Computed values

[PET-OMat-S (machine-learned potential)] W4C3 [R-3m] (remark: without LO-TO splitting): highest zone-center phonon frequency = 720 cm⁻¹
[PBEsol] Hf2Mn3Fe [R-3m]: lattice constant a = 4.822 Å, lattice constant c = 12.11 Å
[BEEF-vdW] MgVO3 [Cmcm], Ga-for-vanadium substitution (Ga_V), 1-in-6 replacement (remark: doubtful: it includes the strain energy of another functional's geometry): substitution energy = 2.6 eV
[HSE06] Au2CuSn4 [C2/m], (001)-oriented surface, 11.7 Å thick: calculated band gap = 0.0 eV
[r2SCAN] CuCoSnS4 [Imma], Fe-for-Co substitution (FeCo), 1-in-4 replacement: substitution energy = 0.3 eV
[HSE06] TiPd2Sn [I4/mmm], (100)-oriented surface, 6.4 Å thick: calculated band gap = 0.0 eV
[HSE12] TlHfS2F [P21/m], (010)-oriented surface, 3.6 Å thick (remark: doubtful: it includes the strain energy of another functional's geometry): surface energy = 0.3 J/m²
[PBEsol] MgCdHg3O5 [Cm] (remark: doubtful: the cell and its end members may not have kept one structure): energy of mixing from MgCd4O5 and MgHg4O5 in the I4/m structure = 4.472 meV/atom
[PBEsol] SrCrNiP2 [I-4m2]: lattice constant a = 3.792 Å, lattice constant c = 11.58 Å, density = 5.191 g/cm³, mean distance to the nearest neighbour = 2.426 Å, shortest distance between two atoms = 2.237 Å
[r2SCAN] Hf2CN [I41/amd]: formation energy = -1.6 eV per atom
[r2SCAN] HfCoSi2 [Cmcm], (001) surface, 5.8 Å film: density of states within about 0.2 eV of the Fermi level = 0.585 states/eV per atom
[HISS] LaY2Fe9 [R-3m]: density of states within about 0.4 eV of the Fermi level = 0.481 states/eV per atom, spin polarisation near the Fermi level = -54.06 %, largest spin moment on one atom = 2.851 μB
[PBEsol] Ni2CuSb [Fm-3m], neutral Cu vacancy (VCu), 32-atom simulation cell: density of states within about 0.4 eV of the Fermi level = 0.551 states/eV per atom
[PBEsol] YSc2AlInN5 [C2/m]: formation energy = -1.4 eV per atom
[MACE-MPA-0 (machine-learned potential)] Ba2Ag6In [P-3m1]: volume = 26 Å³ per atom
[HSE06] NbVO5 [Pnma], Ga substituting for V, 1 in 4 (remark: doubtful): calculated widest gap near the Fermi level = 1.971 eV, net spin moment of the cell = 2 μB